At the r²SCAN level, a dilute Mn solute in TaW7 in Im-3m (remark: it replaces Ta; with a chemical potential of -0.45 eV for the replaced atom) shows a heat of solution from its element of 0.90 eV.
At the r²SCAN level, a dilute Y solute in Mn3Sn2 in Pnma (remark: it replaces Mn; with a chemical potential of -0.1 eV for the replaced atom) shows a heat of solution from its element of -0.07 eV.
At the r²SCAN level, a dilute Al solute in SrPdIn4 in Cmcm (remark: it replaces In; with a chemical potential of -0.16 eV for the replaced atom) shows a heat of solution from its element of -0.07 eV.
According to r²SCAN, a dilute B_Si center in C40 TaSi2 in P6_222 (remark: with a chemical potential of -0.22 eV for the replaced atom) has a heat of solution from its element of 1.20 eV.
At the r²SCAN level, a dilute Zr solute in orthorhombic NiGe (remark: it replaces Ge; with a chemical potential of -0.23 eV for the replaced atom) shows a heat of solution from its element of -0.08 eV.
At the r²SCAN level, a dilute Ca solute in SrMg4Sn2 in P4_2/mnm (remark: it replaces Sr; with a chemical potential of -1.22 eV for the replaced atom) shows a heat of solution from its element of -0.90 eV.
According to r²SCAN, a dilute P solute in NiPt3Si4 in P21/m (remark: it replaces Si; with a chemical potential of -0.37 eV for the replaced atom) has a heat of solution from its element of 0.16 eV.
According to r²SCAN, a dilute Sn solute in NbP in I4_1md (remark: it replaces P; with a chemical potential of -1.6 eV for the replaced atom) has a heat of solution from its element of 2.01 eV.
According to r²SCAN, a dilute Sn solute in Pd in Fm-3m (remark: it replaces Pd) has a heat of solution from its element of -2.09 eV, a heat of solution at saturation of 0.09 eV and a change of volume of 3.4 Å³ per solute atom.
At the r²SCAN level, a dilute Ga solute in α-ZrSi in Pnma (remark: it replaces Si; with a chemical potential of -1.24 eV for the replaced atom) shows a heat of solution from its element of -0.91 eV.
At the r²SCAN level, a dilute Ca solute in FeB-type TiSi in Pnma (remark: it replaces Ti; with a chemical potential of -1.54 eV for the replaced atom) shows a heat of solution from its element of 0.94 eV.
According to r²SCAN, a dilute Zr solute in Ti5Al2C3 MAX phase (remark: it replaces Ti; with a chemical potential of -0.66 eV for the replaced atom) has a heat of solution from its element of -0.26 eV.